Computed values

HSE predicts that Vac_Si in beta-trisilicon tetranitride (charge 0, spin 1, about Cs symmetry, nucleus: N with 3 Si at 1.74 Å, 2.79 Å from the atom with the most spin, mean of 2 alike) has a ¹⁴N A-tensor eigenvalue of smallest magnitude of 1.23 MHz, an intermediate-magnitude principal value of the ¹⁴N hyperfine tensor of 1.28 MHz, a ¹⁴N HFC tensor principal value of greatest magnitude of 3.85 MHz and a core contribution to A_iso(¹⁴N) of -0.77 MHz.
HSE predicts that Fe_Ga in gallium(III) nitride (GaN) (charge 0, spin 5/2, about C3v symmetry, nucleus: N with 3 Ga at 1.94 to 1.95 Å and 1 Fe at 1.96 Å, 1.96 Å from the atom with the most spin, mean of 3 alike) has a ¹⁴N A-tensor eigenvalue of smallest magnitude of 3.69 MHz, an intermediate-magnitude principal value of the ¹⁴N hyperfine tensor of 3.83 MHz, a ¹⁴N HFC tensor principal value of greatest magnitude of 6.75 MHz and a core contribution to A_iso(¹⁴N) of -1.53 MHz.
HSE predicts that a vacancy of O in Si2N2O (Cmc21) (charge -1, spin 1/2, about C1 symmetry, nucleus: N with 3 Si at 1.71 to 1.84 Å, 1.84 Å from the atom with the most spin) has a ¹⁴N A-tensor eigenvalue of smallest magnitude of 28.1 MHz, an intermediate-magnitude principal value of the ¹⁴N hyperfine tensor of 28.3 MHz, a ¹⁴N HFC tensor principal value of greatest magnitude of 31.8 MHz and a core contribution to A_iso(¹⁴N) of -0.59 MHz.
HSE gives As_Al in aluminium nitride (AlN) (charge +1, spin 1/2, about Cs symmetry, nucleus: N with 1 As at 1.92 Å and 3 Al at 1.93 to 1.95 Å, 3.19 Å from the atom with the most spin) (remark: this charge is never the stable one) a ¹⁴N A-tensor eigenvalue of smallest magnitude of 26.6 MHz, an intermediate-magnitude principal value of the ¹⁴N hyperfine tensor of 26.7 MHz, a ¹⁴N HFC tensor principal value of greatest magnitude of 39.3 MHz and a core contribution to A_iso(¹⁴N) of -3.28 MHz.